Calculated properties

At the r2SCAN level, scandium solute at the Σ5 (210)[001] coincidence-site-lattice symmetric tilt boundary in bcc molybdenum (most compressed Mo substitutional site, solute coverage 1/0.89 nm⁻²) (remark: this method missed its lab check) shows a segregation energy from a substitutional site in bulk Mo (negative if bound) of 0.02 eV.